{"compound": "orthorhombic PbIr2Ge", "space_group": "#26", "method": "SCAN", "remark": "doubtful: it includes the strain energy of another functional's geometry", "enthalpy of mixing ΔH_mix from the Pnma end members IrGe and IrPb [meV atom⁻¹]": 156.7}